| Formula | Space group | Case | Method | Result |
|---|---|---|---|---|
| Rb2(NH2)Cl | Pmmn | - | r2SCAN+rVV10 | mean atomic volume 18.8 Å³ per atom |
| YNi2F7 | P2_1/c | - | r2SCAN+U | maximum local magnetic moment 1.75 Bohr magnetons; spontaneous magnetization 0.00 T; energy by which FM order is favored over the best competing order -18 meV per magnetic atom |
| Fe3Co | R-3m | - | DFT (r2SCAN) | formation energy from the elements -0.10 eV atom⁻¹ |
| Fe9Sn | I4/m | - | DFT (r2SCAN) | magnetization M 2.37 μB per atom |
| In4As2S3 | Cmc2_1 | - | r2SCAN+rVV10 | calculated Eg (direct) 0.22 eV |
| MoTe | P6_3/m | spin polarization neglected | r2SCAN+rVV10 | mean atomic volume 27.2 Å³ per atom |
| ThMn4Sb12 | Im-3 | - | DFT (r2SCAN) | maximum local magnetic moment 3.44 Bohr magnetons; spontaneous magnetization 0.00 T; absolute value of the spin polarization at EF 0.00 %; energy by which FM order is favored over the best competing order -24 meV per magnetic atom |
| Ti5W3In2 | P6_3/mmc | - | DFT (r2SCAN) | maximum local magnetic moment 0.97 Bohr magnetons; spontaneous magnetization 0.00 T; absolute value of the spin polarization at EF 0.00 %; energy by which FM order is favored over the best competing order -9 meV per magnetic atom |